DFT results

Crystal  Symmetry  Case  Method  Remark  Result  expt.
cubic AgF6InRb2  Fm-3m  -  r²SCAN  doubtful  hole mass (harmonic mean over directions) 2.048 m_e  -
tetragonal O4PaY  I4_1/amd  -  AM05  -  hole mass (harmonic mean over directions) 1.107 m_e  -
InGa5P6  P3m1  +5.4% shear strain between [1-100] and [11-20]  PBEsol  -  hole mass (harmonic mean over directions) 0.309 m_e; energy relative to the unstrained cell 9.204 meV/atom; shear stress 2.604 GPa  -
tetragonal O2Ti  P4_2/mnm  at the lattice parameters of SnO2  revTPSS  -  hole mass (harmonic mean over directions) 2.331 m_e  unstrained O2Ti (anatase, I41/amd): hole mass 0.8 m_e (298 K)